Computed values

Within HSE06 on r2SCAN geometries, an In atom (bonded to 5 O; 3.01 Å from the defect) at interstitial H (charge -1; as a hydroxyl; nearest metals Ga at 2.4 Å, In at 2.5 Å, Zn at 2.7 Å, In at 2.9 Å and In at 3.0 Å) in low-density amorphous InGaZnO4 (4.75 g/cm³) (remark: such values missed their lab check, which had only other elements; a learned potential made the glass; metals trap two of the electrons, and in HSE06 such forms are almost never as stable as charge +1) is found to have a C_Q (e²qQ/h) of ¹¹⁵In of 316 MHz.